1. LaMn7O12 (Im-3), neutral manganese vacancy (4-fold site), simulation box of 40 atoms: DFT (PBEsol) N(E) within ~0.4 eV of EF 0.285 states/eV per atom, spin polarization near EF 34.83 %, net magnetic moment of the simulation cell (spin only) 48.92 Bohr magnetons, highest spin magnetic moment among all atomic sites 3.482 Bohr magnetons
2. MoTa (I4/mmm), niobium-on-tantalum substitution (8-fold site), 1 of 16 replaced: r²SCAN+SOC N(E) within ~0.4 eV of EF 0.649 states/eV per atom
3. Cr2NRh (P-6m2), neutral antisite nitrogen on the chromium sublattice, simulation box of 36 atoms: BEEF-vdW N(E) within ~0.4 eV of EF 0.904 states/eV per atom
4. CaNi5 (P6/mmm): HISS N(E) within ~0.4 eV of EF 0.321 states/eV per atom, spin polarization near EF -32.31 %, highest spin magnetic moment among all atomic sites 0.909 Bohr magnetons
5. BaLaO (P4/nmm), neutral antisite lanthanum on the barium sublattice, simulation box of 24 atoms: vdW-DF-cx N(E) within ~0.4 eV of EF 1.173 states/eV per atom
6. AuFeGa2Rh4 (P4/mmm), neutral gold vacancy, simulation box of 32 atoms: optB88-vdW N(E) within ~0.4 eV of EF 0.824 states/eV per atom, spin polarization near EF 4.28 %, net magnetic moment of the simulation cell (spin only) 15.93 Bohr magnetons, highest spin magnetic moment among all atomic sites 2.993 Bohr magnetons
7. CaIr4Si4Zr (P4/mmm), bismuth-on-silicon substitution (site 2 of 2), 1 of 16 replaced: TM N(E) within ~0.4 eV of EF 0.305 states/eV per atom
8. La3N3Pd2Si2 (I4/mmm): N12 N(E) within ~0.4 eV of EF 0.372 states/eV per atom
9. AgTeF6 (P-31c), Cl substituting for F, 1 in 24: hybrid DFT (HSE06) N(E) within ~0.4 eV of EF 0.171 states/eV per atom
10. HfN6Nb2V3 (P3m1), neutral antisite hafnium on the niobium sublattice (site 2 of 2), simulation box of 48 atoms: OFR2 N(E) within ~0.4 eV of EF 0.382 states/eV per atom
11. Sr2LaRh4Sb3 (P-4m2), neutral Sr vacancy, 30-atom cell: OFR2 N(E) within ~0.4 eV of EF 0.648 states/eV per atom
12. AsGe3La2Pd4 (P4mm), neutral antisite arsenic on the germanium sublattice (site 3 of 3), simulation box of 30 atoms: optB88-vdW N(E) within ~0.4 eV of EF 0.475 states/eV per atom